Compound, Symmetry, Theory, Result
stannite Cu₂CdGeTe₄, -, r2SCAN+rVV10, bulk modulus K 54 GPa
monoclinic Ag₈In₇TcTe₈Se₈, C2, HSEsol, net spin moment 0.00 μB per atom